DFT results

GGA-PBEsol gives the {100}-microfaceted close-packed step (A step) on the (111) surface of scandium trialuminide (Al3Sc) (L12 structure, unreconstructed, one layer high, from the vicinal (223) surface with terraces 11.6 Å wide, lowest-energy edge termination in PBEsol at midway chemical potentials, whose least coordinated atom is Sc with 7 neighbours, with 0.33 more Sc atoms per period than the crystal and its terraces would have) an E_step(unrelaxed) − E_step(relaxed) per step period of 25 meV, an excess broken bonds over the flat terrace per repeat unit of the step edge (bond length ≤ 3.46 Å) of 4, a repeat distance along the step of 5.76 Å and a step height h of 2.35 Å.
GGA-PBEsol predicts that the loosely packed step along the [1-100] direction on the (0001) facet of ruthenium (Ru) [P6_3/mmc] (unreconstructed monatomic steps, vicinal (1 1 -2 11) surface, terrace width 7.4 Å, averaged over the two alternating steps) has an E_step(unrelaxed) − E_step(relaxed) per step period of 196 meV, an excess broken bonds over the flat terrace per repeat unit of the step edge (bond length ≤ 3.15 Å) of 4, a repeat distance along the step of 4.65 Å and a step height h of 2.12 Å.
GGA-PBEsol gives the A step, running along a close-packed direction and exposing a square microfacet, on N-terminated (111) terraces of titanium nitride (TiN) [Fm-3m] (1 ML step without reconstruction, from vicinal (223) (w_terrace = 12.0 Å), 2nd most stable step-edge termination at mid-range μ in PBEsol, CN_min = 3 (Ti), ΔN_N = −1.3 per period referenced to bulk and terraces) an E_step(unrelaxed) − E_step(relaxed) per step period of -2069 meV, an excess broken bonds over the flat terrace per repeat unit of the step edge (bond length ≤ 2.53 Å) of 0.0, a repeat distance along the step of 2.98 Å and a step height h of 2.43 Å.
GGA-PBEsol gives the {100}-microfaceted close-packed step (A step) on the (111) surface of nickel disilicide (NiSi2) (fluorite structure, unreconstructed, terraces terminated by a complete Si-Ni-Si trilayer, single-layer step, from vicinal (112) with terrace width 8.8 Å, third most stable edge termination in PBEsol at mid-range chemical potentials, lowest-coordinated atom 4-fold Ni, Si deficit of 1 per period relative to bulk plus terraces) an E_step(unrelaxed) − E_step(relaxed) per step period of 190 meV, an excess broken bonds over the flat terrace per repeat unit of the step edge (bond length ≤ 2.80 Å) of 2.67, a repeat distance along the step of 3.81 Å and a step height h of 3.11 Å.
GGA-PBEsol gives the surface step with line direction [001] on the (110) plane of tungsten (W) [Im-3m] (no reconstruction, monolayer-high, from the (750) vicinal surface with 13.4 Å wide terraces) an E_step(unrelaxed) − E_step(relaxed) per step period of 258 meV, an excess broken bonds over the flat terrace per repeat unit of the step edge (bond length ≤ 3.28 Å) of 2, a repeat distance along the step of 3.16 Å and a step height h of 2.23 Å.
GGA-PBEsol gives the close-packed B-type step (triangular microfacet) on the (111) surface of iridium (Ir) [Fm-3m] (no reconstruction, monolayer-high, from the (221) vicinal surface with 7.8 Å wide terraces) an E_step(unrelaxed) − E_step(relaxed) per step period of 189 meV, an excess broken bonds over the flat terrace per repeat unit of the step edge (bond length ≤ 3.25 Å) of 2, a repeat distance along the step of 2.71 Å and a step height h of 2.21 Å.
GGA-PBEsol gives the surface step with line direction [1-10] on the (110) plane of copper (Cu) [Fm-3m] (no reconstruction, monolayer-high, from the (9 9 -1) vicinal surface with 16.1 Å wide terraces) an E_step(unrelaxed) − E_step(relaxed) per step period of -3 meV, an excess broken bonds over the flat terrace per repeat unit of the step edge (bond length ≤ 3.03 Å) of 0.0, a repeat distance along the step of 2.52 Å and a step height h of 1.26 Å.
GGA-PBEsol gives the step along [3-31] on the (110) surface of WSi2 (C11b structure, unreconstructed, one layer high, from the vicinal (4 3 -3) surface with terraces 7.9 Å wide) an E_step(unrelaxed) − E_step(relaxed) per step period of 282 meV, an excess broken bonds over the flat terrace per repeat unit of the step edge (bond length ≤ 3.13 Å) of 6, a repeat distance along the step of 7.84 Å and a step height h of 2.27 Å.
GGA-PBEsol predicts that the surface step with line direction [1-11] on the (110) plane of nickel monoaluminide (NiAl) [Pm-3m] (no reconstruction, monolayer-high, from the (5 4 -1) vicinal surface with 10.5 Å wide terraces) has an E_step(unrelaxed) − E_step(relaxed) per step period of 158 meV, an excess broken bonds over the flat terrace per repeat unit of the step edge (bond length ≤ 2.98 Å) of 4, a repeat distance along the step of 4.96 Å and a step height h of 2.02 Å.
GGA-PBEsol predicts that a step running parallel to [011] on Al-terminated (100) terraces of ruthenium aluminide (RuAl) [Pm-3m] (unreconstructed, one layer high, from the vicinal (6 -1 1) surface with terraces 12.6 Å wide, third lowest-energy edge termination in PBEsol at midway chemical potentials, whose least coordinated atom is Al with 7 neighbours, with 1 fewer Al atom per period than the crystal and its terraces would have) has an E_step(unrelaxed) − E_step(relaxed) per step period of -311 meV, an excess broken bonds over the flat terrace per repeat unit of the step edge (bond length ≤ 3.09 Å) of 4, a repeat distance along the step of 4.21 Å and a step height h of 2.98 Å.
GGA-PBEsol predicts that the surface step with line direction [1-10] on the (110) plane of molybdenum disilicide (MoSi2) (C11b structure, unreconstructed, one layer high, from the vicinal (1 1 -1) surface with terraces 7.8 Å wide, second lowest-energy edge termination in PBEsol at midway chemical potentials, whose least coordinated atom is Si with 5 neighbours, stoichiometric) has an E_step(unrelaxed) − E_step(relaxed) per step period of 201 meV, an excess broken bonds over the flat terrace per repeat unit of the step edge (bond length ≤ 3.13 Å) of 4, a repeat distance along the step of 4.51 Å and a step height h of 2.26 Å.
GGA-PBEsol predicts that the A step (close-packed, with a square microfacet) on the (111) surface of CoSi2 (fluorite structure, unreconstructed, terrace ending in a whole Si-Co-Si layer, one layer high, from the vicinal (223) surface with terraces 15.2 Å wide, second lowest-energy edge termination in PBEsol at midway chemical potentials, whose least coordinated atom is Si with 5 neighbours, stoichiometric) has an E_step(unrelaxed) − E_step(relaxed) per step period of 90 meV, an excess broken bonds over the flat terrace per repeat unit of the step edge (bond length ≤ 2.76 Å) of 2.67, a repeat distance along the step of 3.76 Å and a step height h of 3.07 Å.